crystal, symmetry, system, method, remark, result
monoclinic Ba2BiSbO6, -, +1% axial strain in the [100] direction, PET-OMat-S (machine-learned potential), -, elastic strain energy 0.700 meV per atom; uniaxial stress (tension positive) 1.442 GPa
Ge1 Si2 Sn1, Cc, -2% axial strain in the [001] direction, SevenNet-0 (machine-learned potential), -, elastic strain energy 2.213 meV per atom; uniaxial stress (tension positive) -1.467 GPa
Pt2 S7 Sn2 Te1, Cm, strained +5.4% in shear between [001] and [010], PET-MAD-S 1.6 (machine-learned potential), -, elastic strain energy 4.427 meV per atom; shear stress σ_s 1.125 GPa
delafossite silver aluminium oxide, R-3m, +2.4% isotropic strain within the (10-10) plane, TM, -, elastic strain energy 15.38 meV per atom; half-trace of the in-plane stress tensor (compression negative) 9.103 GPa
Al1 C1 Cl4 Cu1 O1, P-1, -1% axial strain in the [100] direction, r2SCAN+D4, -, elastic strain energy 0.119 meV per atom; uniaxial stress (tension positive) -0.171 GPa
Ag2 Hg1 S4 Sn1, I-42m, +1% axial strain in the [001] direction, vdW-DF2, -, elastic strain energy 0.164 meV per atom; uniaxial stress (tension positive) 0.201 GPa
chalcopyrite cadmium germanium diarsenide, -, -3% axial strain in the [110] direction, GAM, -, elastic strain energy 5.747 meV per atom; uniaxial stress (tension positive) -2.167 GPa
O4 Sn1 Ti1, I-4m2, +1.5% isotropic strain within the (001) plane, r2SCAN, -, elastic strain energy 4.348 meV per atom; half-trace of the in-plane stress tensor (compression negative) 3.847 GPa
Al5 As5 Ga1 Sb1, P3m1, -1.5% isotropic strain within the (0001) plane, GFN1-xTB (tight binding), -, elastic strain energy 4.398 meV per atom; half-trace of the in-plane stress tensor (compression negative) -2.151 GPa
Mg2OS, Pmmn, -0.8% biaxial strain in the (001) plane, r2SCAN, -, elastic strain energy 1.336 meV per atom; half-trace of the in-plane stress tensor (compression negative) -1.837 GPa
Bi4 Mg1 O8, P-1, +1% isotropic strain within the (001) plane, r2SCAN+D3(BJ)-ATM, -, elastic strain energy 1.608 meV per atom; half-trace of the in-plane stress tensor (compression negative) 1.687 GPa
Al2 Ga2 N5 Sc1, R3m, +1% isotropic strain within the (0001) plane, PET-OMat-S (machine-learned potential), -, elastic strain energy 2.729 meV per atom; half-trace of the in-plane stress tensor (compression negative) 3.642 GPa
KIrS2, R3m, +3% uniaxial strain along [0001], PET-OMAD-S+D3(BJ) (machine-learned potential), -, elastic strain energy 4.383 meV per atom; uniaxial stress (tension positive) 2.477 GPa
half-Heusler ZrCoAs, -, "(001)-plane biaxial strain: +2.4%, cell clamped out of plane", r2SCAN, -, elastic strain energy 21.19 meV per atom; half-trace of the in-plane stress tensor (compression negative) 8.337 GPa
Pt1 Ru1 Sc2, P4/mmm, +2% isotropic strain within the (100) plane, r2SCAN, -, elastic strain energy 12.30 meV per atom; half-trace of the in-plane stress tensor (compression negative) 5.865 GPa
Be1 Cd2 S4 Zn1, R3m, "uniaxial ε_[11-20] = +2.4%, ε_⊥ = 0", r2SCAN, -, elastic strain energy 3.448 meV per atom; uniaxial stress (tension positive) 2.134 GPa
3R-zinc thioindate, -, +1.5% isotropic strain within the (0001) plane, LDA, -, elastic strain energy 3.524 meV per atom; half-trace of the in-plane stress tensor (compression negative) 1.657 GPa
MgZnO2, P-4m2, +2% uniaxial strain along [001], rigid-ion Morse (force field), -, elastic strain energy 0.607 meV per atom; uniaxial stress (tension positive) 0.870 GPa
epsilon-FeSi-type nickel monosilicide, -, "uniaxial ε_[111] = +2.4%, ε_⊥ = 0", PET-OMat-S (machine-learned potential), -, elastic strain energy 4.734 meV per atom; uniaxial stress (tension positive) 5.396 GPa
magnesium dicarbide, P42/mnm, -0.5% isotropic strain within the (001) plane, PET-OMat-S (machine-learned potential), -, elastic strain energy 0.461 meV per atom; half-trace of the in-plane stress tensor (compression negative) -1.154 GPa
tetragonal hafnium(IV) oxide, -, -1.2% isotropic strain within the (100) plane, PET-MAD-S 1.6+D3(BJ) (machine-learned potential), -, elastic strain energy 3.109 meV per atom; half-trace of the in-plane stress tensor (compression negative) -3.968 GPa
Al3 In4 P6 Sb1, Cm, strained +3% in shear between [001] and [010], r2SCAN, -, elastic strain energy 3.196 meV per atom; shear stress σ_s 1.395 GPa
Ca1 Cu1 O2, P4/mmm, "uniaxial ε_[100] = +2%, ε_⊥ = 0", SevenNet-0 (machine-learned potential), -, elastic strain energy 3.767 meV per atom; uniaxial stress (tension positive) 4.887 GPa
wolframite InTaO4, P2/c, -0.5% uniaxial strain along [010], PBEsol, -, elastic strain energy 0.149 meV per atom; uniaxial stress (tension positive) -0.789 GPa
c-boron nitride, -, "(111)-plane biaxial strain: +1%, cell clamped out of plane", LDA, -, elastic strain energy 3.916 meV per atom; half-trace of the in-plane stress tensor (compression negative) 10.68 GPa
cubic mercury(II) telluride, F-43m, -0.5% axial strain in the [110] direction, Stillinger-Weber (force field), -, elastic strain energy 0.108 meV per atom; uniaxial stress (tension positive) -0.204 GPa
hexagonal perovskite Ba5Ta4O15, -, +1% isotropic strain within the (0001) plane, PET-OMAD-S+D3(BJ) (machine-learned potential), -, elastic strain energy 2.317 meV per atom; half-trace of the in-plane stress tensor (compression negative) 2.631 GPa
aluminum monophosphide, P42/mnm, +3% isotropic strain within the (100) plane, SG4, -, elastic strain energy 12.92 meV per atom; half-trace of the in-plane stress tensor (compression negative) 3.781 GPa
Cu2ZnSiSe2Te2, Fmm2, +1% uniaxial strain along [001], r2SCAN, -, elastic strain energy 0.373 meV per atom; uniaxial stress (tension positive) 0.506 GPa
magnetite (triiron tetraoxide), Fd-3m, +3% axial strain in the [001] direction, PBEsol, doubtful, elastic strain energy 2.603 meV per atom; uniaxial stress (tension positive) 3.334 GPa
Al2 As1 Sb1, P3m1, +1% isotropic strain within the (0001) plane, r2SCAN, -, elastic strain energy 2.310 meV per atom; half-trace of the in-plane stress tensor (compression negative) 1.405 GPa
S1 Se1 Zn2, P3m1, +0.75% axial strain in the [0001] direction, r2SCAN, -, elastic strain energy 0.475 meV per atom; uniaxial stress (tension positive) 0.936 GPa